| crystal | space group | functional | result | measured |
|---|---|---|---|---|
| simple cubic Si | - | PBEsol | density of states within about 0.2 eV of the Fermi level 0.421 states/eV per atom; shear modulus (Hill average) 23.41 GPa; Young's modulus (Hill average) 65.42 GPa; elastic constant C11 203.9 GPa; elastic constant C12 57.18 GPa; elastic constant C44 8.12 GPa | Si (Fd-3m): shear modulus 68.9 GPa; Si (diamond, Fd-3m): Young's modulus 169 GPa (298 K, in the (111) plane) |
| IrPd3Ge4 | C2/m, no. 12 | PBEsol | density of states within about 0.2 eV of the Fermi level 0.324 states/eV per atom; shear modulus (Hill average) 42.75 GPa; Young's modulus (Hill average) 117.2 GPa; Poisson's ratio (Hill average) 0.370; longitudinal speed of sound in a polycrystal 4.487 km/s; transverse speed of sound in a polycrystal 2.036 km/s | - |